Calculated properties

gas-phase dissociative ionization e⁻ + SH(OEt) → S(OEt) + H⁺ + 2 e⁻ | B2GP-PLYP-D3(BJ)//ωB97X-D3(BJ) (remark: not checked against measurements) | thermochemical threshold at 0 K 16.72 eV
HfZrO4 in Pc, interstitial H, net spin 1 μB at charge 0 and 0 μB at charge -1 | r²SCAN (remark: one charge is never the lowest (negative U); such values missed their lab check) | reorganisation energy λ for q = 0, starting at the q = -1 equilibrium geometry 1.81 eV
methylated silica glass (SiCOH) with three Si atoms for every two methyl groups (simulation cell Si27C18O45H54), reaction Si-CH3 + HCl → Si-Cl + CH4 of one molecule with one Si-CH3 bond, post-reaction structure, single representative site, starting from Si-C length 1.84 Å, attacked Si coordination 3 O + 1 C, leaving C coordination 3 H + 1 Si, angles at C of 111, 111 and 111 deg to the bond | r2SCAN+rVV10 (remark: the glass is a bond-switching model) | Bader charge on Si at the site of attack 3.20 e | q_Bader(Cl of the molecule) -0.77 e
scission of chemisorbed CH3NCH into adsorbed CH2NCH and adsorbed H on CsCl-type RuSi(110) with Ru/Si termination | rev-vdW-DF2 (remark: this method missed its lab check) | E_TS − E_IS, with the adsorbed reactant as initial state 1.23 eV
aluminum and niobium co-doped HfO2, monoclinic P21/c polymorph, 12.5% and 12.5% of cation sites respectively, zero stress, one Hf24Al4Nb4O64 special quasirandom structure (SQS) | HSE06 on r2SCAN+rVV10 geometries (remark: not checked against measurements) | total energy relative to the ferroelectric orthorhombic phase (Pca21) -67.5 meV per formula unit
IrAl(001)/PbTiO3(001)/IrAl(001) capacitor (P4mm film, Ir-terminated electrodes) under short-circuit boundary conditions, abrupt interfaces, CsCl-type IrAl strained to match a single-domain, PbO-terminated film of 17 cation planes | r2SCAN+rVV10 (remark: not checked against measurements; the electrode is strained by up to 8.3%; sensitive to the k-mesh) | out-of-plane internal field E_int in the film (positive if parallel to the polarization) 0.0 MV/cm
ZrB2 in No. 191, AlB2 prototype, fully relaxed shear in the (10-11)[-12-10] slip system | r²SCAN | change in volume when sheared to 29.8% strain 13.9 %
Ir in No. 225, shear plane (111), shear direction [1-10], remaining stresses zero | RPBE (remark: not checked against measurements; in r2SCAN an instability sets in before the peak) | engineering shear strain γ_m corresponding to the stress maximum 14 %
single-silanol-terminated (101) surface of α-cristobalite SiO2 with a hydroxyl density of 4.9 nm⁻², etch step (*O)3SiH + HCl(g) → (*O)2SiHCl + *OH (HCl breaking the Si-O back bond), computational cell spanning 1.63 nm² in the surface plane | transition-state theory on HSE06-D3(BJ)//r2SCAN+rVV10 with a CCSD(T) cluster correction (remark: r2SCAN+rVV10 missed its lab check on barriers) | log10 reaction rate (s⁻¹ per free site, from gas, 1 Torr, 25 °C) -19.5 | log10 reaction rate (s⁻¹ per free site, from gas, 1 Torr, 250 °C) -10.1 | log10 reaction rate (s⁻¹ per free site, from gas, 1 Torr, 600 °C) -5.1 | log10 k (k in s⁻¹, reaction from the adsorbed state, 25 °C) -17.1 | log10 k (k in s⁻¹, reaction from the adsorbed state, 250 °C) -4.6 | log10 k (k in s⁻¹, reaction from the adsorbed state, 600 °C) 2.0
CH3OH* → CH3* + OH* step on Si-terminated RhSi(011), MnP prototype, with b < a < c | optB88-vdW//rev-vdW-DF2 (remark: the same calculation in rev-vdW-DF2 missed its lab check; a structure isn't fully relaxed) | E_TS − E_IS, with the adsorbed reactant as initial state 1.01 eV | energy of the activated complex relative to the reactant in the gas phase 0.10 eV
bare Pt(111), MoO2Cl2 adsorbed on a full inhibitor layer of 3-hexyne (bound by hexyne → C6H9* + ½ H2; 3.0 per nm²), less one molecule per cell,, 1.67 nm² cell | rev-vdW-DF2//r2SCAN+rVV10 (remark: not checked against measurements) | molecular E_ads, negative for exothermic adsorption -1.12 eV
fluorite CoSi2 Σ11 (113)[1-10] symmetric tilt boundary with Ni replacing Co, solute coverage 1.07 atoms/nm² | LAK + Landauer transport (remark: the same calculation in r2SCAN missed its lab check on pure metals' clean boundaries; the solute hardly binds there; the solute's site lies off the boundary plane; may not be converged) | excess specific resistance relative to the clean boundary 0.090 fΩ m² | RA product 2.15 fΩ m² | mean electron reflection probability 63.1 % | Landauer G/A 0.2930 ×10¹⁵ S/m²
isolated neutral Sc–Kr diatomic system, different orbitals for different spins, lowest state found | scalar-relativistic LDA (remark: unlike r2SCAN's) | difference between the numbers of majority- and minority-spin electrons at 1 Å 1 | difference between the numbers of majority- and minority-spin electrons at 1.1 Å 3 | difference between the numbers of majority- and minority-spin electrons at 1.2 Å 1
gas-phase dissociation Ta(OMe)2 → Ta(OMe) + OCH3 | B2GP-PLYP-D3(BJ)//ωB97X-D3(BJ) (remark: not checked against measurements; a ground state's spin is unsure; spin-contaminated) | bond dissociation energy (BDE) at 0 K 5.67 eV
anatase TiO2, (101) film at -2% biaxial strain, space group C2/m, the ideal anatase cell's axes, single domain at 0 K and fixed strain | GGA-PBEsol (remark: the same calculation in r2SCAN+rVV10 missed its lab check) | smallest principal component of the static permittivity tensor 26.1 | second-largest principal static dielectric constant 44.5 | max. principal static k-value 71.9
amorphous MoO3 slab model of molybdenum native oxide with 4.1 OH/nm² compared to an amorphous SiO2 slab with 4.1 OH/nm², initial uptake of bis(acetylacetonato)dicarbonylruthenium with no inhibitor, precursor partial pressure 10 Pa | transition-state theory on rev-vdW-DF2//r2SCAN+rVV10 (no better than guessing on published processes) (remark: this method missed its lab check on sticking probabilities; first steps on ideal surfaces, not a film's selectivity; one patch of a glass that a learned potential made; the slab has a lower form; this approach missed its lab check on selectivity; uptake on SiO2 is rough; uptake on oxidised Mo is rough) | log10 of the uptake rate on oxidised Mo over that on SiO2 at 250 °C 4.4 | log10 of the uptake rate on oxidised Mo over that on SiO2 at 350 °C 2.7
C2H2* + O* → CHC* + OH* on Mo(321) | rev-vdW-DF2 (remark: not checked against measurements) | reaction energy with each species adsorbed separately 0.47 eV
polar orthorhombic ZrO2 (space group 29) with cation-site Sb at 6.25% and compensating O vacancies on 1.56% of the O sublattice, zero stress, single Zr30Sb2O63 SQS, lowest-energy unconstrained switching path found, 32 f.u. reversed | GGA-PBEsol (remark: not checked against measurements) | ΔE_sw (switching barrier) 32.8 meV per formula unit
wurtzite BeO in P63mc, Zr on Be's site | DD-RSH-CAM | spectral width of the emission at T = 300 K (h⁺ capture, initial q = +1) 0.87 eV
InAl7N8 in No. 8, point defect O_i, alloy with an ordered atomic arrangement | DD-RSH-CAM (remark: a lower state may be missing; this method missed its lab check) | trap level E_t − E_v (+/0) 1.95 eV | trap depth E_c − E_t (+/0) 3.28 eV | trap level E_t − E_v (0/2-) 3.48 eV | trap depth E_c − E_t (0/2-) 1.75 eV
adsorbate-free cubic-phase TaN(100) with structural distortion, O atom (bonded to 2 H, and to Ta of the surface) of intact adsorbed H2O, adsorption density 0.65 nm⁻² | RPBE ΔSCF on r2SCAN+rVV10 geometries (remark: not checked against measurements; the thin slab distorts; the surface is metastable, as it has a lower form; the slab is probably too thin, so it may be 0.4 eV off; at best metastable, as a reacted form is lower) | O 1s binding energy shift relative to O bonded to 2 H in gas-phase H2O, with the work function of the adsorbate-free surface added -2.28 eV
aqueous cleavage of the Ge-Ge bond of GeH3-GeH3 (a cluster model of germanium) by HF2⁻, 3 extra explicit H2O, [etchant] = 1 M, direct route, no adduct | ωB97M-V/C-PCM//B3LYP-D4 (remark: this method missed its lab check) | Gibbs free energy of the reactant complex relative to the separated reactants at 25 °C 39.6 kJ mol⁻¹ | G_rel of the intermediate after bond scission and attachment of a new group to the center (25 °C, reference: separated reactants) 145.1 kJ mol⁻¹ | product-complex free energy at 25 °C, referenced to the free reactants 30.0 kJ mol⁻¹
N occupying the oxygen site in a-InGaZnO4, nearest neighbors of the original O atom: Ga (1.90 Å), Zn (2.13 Å), In (2.18 Å), In (2.25 Å) | HSE (remark: a learned potential made the glass; not checked against measurements, and a related check on crystals missed; the RPA puts such levels lower in energy; one site in one model) | trap depth E_c − E_t (+/-) 0.98 eV
hydrogenated amorphous silicon (a-Si:H) containing 10% hydrogen (H12Si108 supercell), one NH3 molecule, in the limiting constriction of one cell, whose centre lies 1.72 Å from the nearest atom of the undistorted network, shortest contact 1.70 Å for H···H | r2SCAN+rVV10 (remark: not checked against measurements; a learned potential made the glass; for the intact gas, which may also react with the glass; what the saddle joins is unconfirmed; a lower path may be missing; the top is approximate, as no saddle converged) | activation energy of permeability (peak of the lowest-barrier path across the glass, gas-phase reference) 1.55 eV | activation energy for diffusion, from the most stable site to the top of the easiest path through the glass 1.70 eV | change in the permeation barrier due to zero-point motion 0.09 eV